First-principles data

When zeolitic GeO$_{2}$ (framework code ATS, P = 8 bar, T = 305 K) (10% CF$_{4}$/N$_{2}$ feed, P$_{des}$ = 0.02 bar) is calculated with the DFT code (rVV10), the working capacity Δq is 0.665 mmol/g and the share released is 54.4 %.

When AlPO$_{4}$ with the CAN topology at 339 K and 8 bar (10% CF$_{4}$/N$_{2}$ feed, P$_{des}$ = 0.02 bar) is calculated with r²SCAN-D4, the working capacity Δq is 0.695 mmol/g.

When ATS-type BPO4 at 470 K and 1 bar (10% SF6 in N2, emptied to 0.02 bar) is calculated with PBE-D4, the working capacity Δq is 0.323 mmol/g and the share released is 64.3 %.